Computed values

Formula; Case; Method; Remark; Standard Gibbs energy change (ΔG°, 25 °C) [kJ/mol]
aqueous conversion of [Ti(HPO4)2(OH)2(H2O)]²⁻ (distorted octahedral, singlet, ligand bound by 3 phosphoryl O, protonated at phosphoryl O ×2) to [Ti(HPO4)2(OH)2]²⁻ (octahedral, singlet, ligand bound by 4 phosphoryl O, protonated at phosphoryl O ×2); "balanced by liquid water; ligand, in any protonation state: phosphate"; PBE0-D3(BJ)/SMD//B3LYP-D4 with no outer waters; not checked against measurements; -7.3